[r²SCAN] amorphous-phase InGaZnO4, Ga atom (bonded to 4 O; 2.94 Å from the defect) at interstitial H (charge -1; as a hydroxyl; nearest metals Zn at 2.3 Å, Ga at 2.5 Å, Zn at 2.8 Å, Ga at 2.9 Å and Ga at 3.2 Å) (remark: not checked against measurements; a learned potential made the glass; it may ionize in a larger cell; metals trap two of the electrons, and in HSE06 such forms are almost never as stable as charge +1; includes a lasting rearrangement of the glass; without the cell's charged background, about 0.2 eV higher per unit of positive charge; with the core hole its sign may differ): initial-state Ga 1s binding-energy shift (relative to its element's mean in the defect-free film) = 0.05 eV, initial-state Ga 1s binding-energy shift (relative to the same atom without the defect) = 0.01 eV